First-principles data

Task: estimate the HSE06-D3(BJ)//r2SCAN+rVV10 result for the etch step (*Si)2(*SiCl)SiCl + Cl(g) → (*Si)(*SiCl)SiCl2 + *Si• (Cl• breaking the Si-Si back bond; biaxially strained by -2%) on Si(100)-(2×1):Cl with one Cl on each dimer atom (simulation cell with a 1.14 nm² cross-section parallel to the surface) (remark: this method missed its lab check on barriers; a barrierless path may exist; a lower path may exist; its electronic state is in doubt; semilocal DFT tends to lower or remove radicals' barriers; the saddle may be that of another motion).
Answer: backward barrier from an intermediate 1.24 eV

Task: estimate the LC-ωPBE-D3(BJ)/SMD//B3LYP-D4 result for the aqueous cleavage of the Si-C bond of Si(OH)3-CH3 (a cluster model of a low-k organosilicate) by HF (1 further explicit water, etchant at 1 mol/L, associative path) (remark: this method missed its lab check; the change with temperature is unreliable).
Answer: log10 of the pseudo-first-order Eyring rate constant per bond in s⁻¹ at 80 °C and 1 mol/L etchant -13.2

Task: estimate the rev-vdW-DF2 result for the band of the antisymmetric Al-N stretch of NH bonded to three Al (one mode per cell) at the reacting site before the step N-H* + MoO2Cl2 → N-MoO2Cl* + HCl on AlN(10-10) fully covered with Al–NH2 and N–H groups (one adsorbate per top-layer Al or N) (cell covering 0.9 square nanometres) (remark: less sure, as it couples to atoms that were held).
Answer: vibrational frequency in the harmonic approximation 656 cm⁻¹

Task: estimate the PBEsol on HSE06 geometries result for Bi on In's site in bixbyite In2O3 (space group Ia-3) (charge +1, spin 1/2, on the In site with 6 O at a mean 2.19 Å, about C2 symmetry, nucleus: In with 6 O at 2.12 to 2.26 Å, 3.42 Å from the atom with the most spin, mean of 2 alike).
Answer: net spin within the atom's Voronoi cell 0.001 electrons

Task: estimate the PBEsol on r2SCAN geometries result for the recoil ejection of H from the surface of (101) face of α-cristobalite SiO2 carrying 4.9 F per nm² and then 4.9 added HF per nm² (kick along the outward normal to the H atom and not to its ligands, which has 1 H-F bond to the surface or its ligands and lies 1.16 Å below the highest atom, 1.63 nm² cell at 0 K) (remark: not checked against measurements).
Answer: frozen-geometry removal energy E_rem of neutral H 6.56 eV

Task: estimate the r2SCAN molecular dynamics result for the recoil ejection of Ge from the surface of Si0.5Ge0.5(100)-(2×1), with one H on each dimer atom, then modified (H replaced by F: 4.9 per nm²) (kick along the outward normal to the Ge atom, which has 2 Ge-Si and 1 Ge-Ge bonds to the surface and lies 2.62 Å below the highest atom, 1.22 nm² cell at 0 K, one trajectory after a recoil of 7.486 eV).
Answer: height gained by the germanium atom after 136.3 fs 3.51 Å, height gained by the germanium atom after 173.8 fs 4.02 Å and height gained by the germanium atom after 217.3 fs 4.51 Å

Task: estimate the LAK on r2SCAN geometries result for an O atom (bonded to 3 Ga; 2.55 Å from the defect) (the lower in coupling of 2 such) at an O vacancy holding one H (charge +1; as H on metal; the missing O was bonded to 3 Ga; nearest metals Ga at 1.9 Å, Ga at 2.1 Å, Ga at 2.1 Å, Ga at 3.0 Å and Ga at 3.2 Å) in amorphous Ga2O3 (remark: such values missed their lab check; a learned potential made the glass).
Answer: ¹⁷O quadrupole coupling C_Q (eQV_zz/h) 4.37 MHz

Q: What does DFT-r2SCAN give for the 12 O atoms (those within 4 Å of the defect) at an O vacancy holding one H (charge -1; as H on metal; the missing O was bonded to 1 In and 2 Zn; nearest metals Zn at 1.9 Å, Zn at 2.0 Å, In at 2.4 Å, In at 2.7 Å and Zn at 2.8 Å) in amorphous oxide with a metal composition of In:Ga:Zn = 5:1:6 (remark: not checked against measurements; a learned potential made the glass; metals trap two of the electrons, and in HSE06 such forms are almost never as stable as charge +1; without the cell's charged background, about 0.2 eV higher per unit of positive charge)?
A: The average defect-induced change in the initial-state O 1s binding energy of the same atoms is 0.09 eV.